Compound, Space group, Theory, Result
Ti3NiAl2O, Fd-3m, r²SCAN, magnetization M 0.00 μB per atom
SbSc₃Te₂, #164, r2SCAN+rVV10, mass density 5.62 g/cm3; energy relative to the most stable decomposition products 51 meV per atom; cohesive energy of the solid 4.67 eV atom⁻¹; density of states at the Fermi energy 0.60 per eV per atom